First-principles data

When SrZr₂O₅ (Fddd) is calculated with r2SCAN, the E_f is -3.63 eV per atom.

We ran r²SCAN+rVV10 on CoIr₂S₅ (C2/m) and found that its E_f is -0.47 eV per atom.

When Y₃B₂ (Cmmm) is calculated with r2SCAN, the E_f is -0.30 eV per atom.

When KHgSn (C2/m) is calculated with r²SCAN+rVV10, the E_f is -0.27 eV per atom.